DFT results

When the aqueous cleavage of the Si-N bond of Si(OH)3-NHSiH3 (a cluster model of silicon nitride) by HF2⁻ (no further explicit waters, etchant at 1 mol/L, associative path) is calculated with ωB97M-V/SMD//B3LYP-D4 (remark: this method missed its lab check; with so few waters the barrier may be far off; ωB97M-V's Si-N barriers are far below those from measured etch rates), the overall free-energy barrier ΔG‡ (25 °C, largest climb from the reactants or any earlier minimum) is 41.3 kJ mol⁻¹, the log10 of the Eyring rate constant per bond (s⁻¹) at 25 °C and 1 M etchant is 5.6 and the log10 of the bimolecular Eyring rate constant per bond (L mol⁻¹ s⁻¹, 25 °C, dilute limit) is 6.4.
When the aqueous cleavage of the Sn-O bond of Sn(CH3)(OH)2-OSn(OH)2CH3 (a cluster model of a tin-oxo resist) by two HF (3 further explicit waters, etchant at 1 mol/L, its parts already together, an alternative to the lowest path found, a path on which the metal first binds the new group) is calculated with r2SCAN-D4/SMD//B3LYP-D4 (remark: this method missed its lab check; the metal has fewer neighbors than in many solids, so may react far more easily than its film; the metal may hold too few waters; ωB97M-V's barriers on metals are below measured ones; forms with a further bridge, which can be much lower, were left out), the overall free-energy barrier ΔG‡ (25 °C, largest climb from the reactants or any earlier minimum) is 37.1 kJ mol⁻¹.
When the cleavage of the Si–Si bond in the Si cluster model SiF$_{3}$-SiH$_{2}$F by aqueous F⁻ (3 further explicit waters, etchant at 1 mol/L, an alternative to the lowest path found, associative path) is calculated with LC-ωPBE-D3(BJ)/SMD//B3LYP-D4 (remark: this method missed its lab check; rough, as a constrained structure stands in for a saddle), the overall free-energy barrier ΔG‡ (25 °C, largest climb from the reactants or any earlier minimum) is 96.3 kJ mol⁻¹.
We ran LC-ωPBE-D3(BJ)/SMD//B3LYP-D4 on the Ge(OH)$_{3}$-GeH$_{3}$/H2O etch reaction (germanium cluster model, Ge-Ge bond breaking, H$_{3}$PO$_{4}$-assisted, aqueous) (3 further explicit waters, etchant at 1 mol/L, associative path) (remark: this method missed its lab check; ωB97M-V's barriers for Ge and SiGe are far above those from measured etch rates) and found that its overall free-energy barrier ΔG‡ (25 °C, largest climb from the reactants or any earlier minimum) is 172.1 kJ mol⁻¹ and its log10 of the Eyring rate constant per bond (s⁻¹) at 25 °C and 1 M etchant is -17.4.
We ran r2SCAN-D4/SMD//B3LYP-D4 on aqueous-phase silicon–nitrogen bond scission by two HF in silicon nitride modeled as the Si(NH$_{2}$)(OH)$_{2}$-NH$_{2}$ cluster (3 further explicit waters, etchant at 1 mol/L, its parts already together, associative path) (remark: this method missed its lab check; ωB97M-V's Si-N barriers are far below those from measured etch rates) and found that its overall free-energy barrier ΔG‡ (25 °C, largest climb from the reactants or any earlier minimum) is 41.7 kJ mol⁻¹ and its log₁₀(k$_{TST}$/s⁻¹) per bond (25 °C, [preassociated etchant] = 1 M) is 5.5.
We ran LC-ωPBE-D3(BJ)/SMD//B3LYP-D4 on Si–O bond cleavage in Si(OSiH$_{3}$)$_{2}$(OH)-OH (SiO$_{2}$ cluster model) by HF$_{2}$⁻ and NH$_{4}$⁺ in aqueous solution (3 further explicit waters, etchant at 1 mol/L, its parts already together, an alternative to the lowest path found, associative path) (remark: this method missed its lab check) and found that its overall free-energy barrier ΔG‡ (25 °C, largest climb from the reactants or any earlier minimum) is 67.2 kJ mol⁻¹.
When the wet chemical oxidation of the In-As bond in InAs (cluster model InCl$_{2}$(H$_{2}$O)-AsH$_{2}$) by aqueous Br$_{2}$ (3 further explicit waters, etchant at 1 mol/L, an alternative to the lowest path found, multistep oxidation) is calculated with r2SCAN-D4/SMD//B3LYP-D4 (remark: this method missed its lab check; rough, as a constrained structure stands in for a saddle; the metal has fewer neighbors than in many solids, so may react far more easily than its film; the metal may hold too few waters; ωB97M-V's barriers on metals are below measured ones), the overall free-energy barrier ΔG‡ (25 °C, largest climb from the reactants or any earlier minimum) is 14.1 kJ mol⁻¹.
When hydrolytic cleavage of the aluminum–nitrogen bond of the AlN model compound Al(OH)F(H$_{2}$O)-NHAl(OH)$_{2}$(H$_{2}$O) by H$_{3}$O⁺ in aqueous acid (3 further explicit waters, etchant at 1 mol/L, hydrolysis) is calculated with ωB97M-V/SMD//B3LYP-D4 (remark: this method missed its lab check; the metal has fewer neighbors than in many solids, so may react far more easily than its film; the metal may hold too few waters; ωB97M-V's barriers on metals are below measured ones; forms with a further bridge, which can be much lower, were left out), the overall free-energy barrier ΔG‡ (25 °C, largest climb from the reactants or any earlier minimum) is 73.5 kJ mol⁻¹ and the log10 of the Eyring rate constant per bond (s⁻¹) at 25 °C and 1 M etchant is -0.1.
When the aqueous Si-O bond cleavage of Si(OH)$_{2}$F-OH by HF plus H$_{3}$PO$_{4}$ (3 further explicit waters, etchant at 1 mol/L, its parts already together, associative path) is calculated with ωB97M-V/C-PCM//B3LYP-D4 (remark: this method missed its lab check), the overall free-energy barrier ΔG‡ (25 °C, largest climb from the reactants or any earlier minimum) is 52.3 kJ mol⁻¹ and the log₁₀(k$_{TST}$/s⁻¹) per bond (25 °C, [preassociated etchant] = 1 M) is 3.6.
We ran PBE0-D3(BJ)/SMD//B3LYP-D4 on the Si-Si bond of the silicon native-oxide cluster model SiH(OSiH$_{3}$)(SiH$_{3}$)-SiH$_{3}$ undergoing oxidation by H$_{2}$O$_{2}$ plus HF in aqueous solution (3 further explicit waters, etchant at 1 mol/L, its parts already together, an alternative to the lowest path found, one-step oxidation) (remark: this method missed its lab check) and found that its overall free-energy barrier ΔG‡ (25 °C, largest climb from the reactants or any earlier minimum) is 94.1 kJ mol⁻¹.
When HCl attack on a Zn(OH)(H$_{2}$O)$_{2}$-SH cluster representing ZnS with Zn–S bond rupture in aqueous medium (3 further explicit waters, etchant at 1 mol/L, its parts already together, an alternative to the lowest path found, a path on which the metal first binds the new group) is calculated with ωB97M-V/SMD//B3LYP-D4 (remark: this method missed its lab check; the metal has fewer neighbors than in many solids, so may react far more easily than its film; the metal may hold too few waters; ωB97M-V's barriers on metals are below measured ones), the overall free-energy barrier ΔG‡ (25 °C, largest climb from the reactants or any earlier minimum) is 76.3 kJ mol⁻¹.
We ran ωB97M-V/SMD//B3LYP-D4 on the reaction in which HF$_{2}$⁻ cleaves the Ge–N bond of GeF$_{3}$-NHGe(OH)$_{3}$, a model fragment of an oxidised germanium nitride surface, in an aqueous medium (3 further explicit waters, etchant at 1 mol/L, associative path) (remark: this method missed its lab check) and found that its overall free-energy barrier ΔG‡ (25 °C, largest climb from the reactants or any earlier minimum) is 48.1 kJ mol⁻¹ and its log10 of the Eyring rate constant per bond (s⁻¹) at 25 °C and 1 M etchant is 4.4.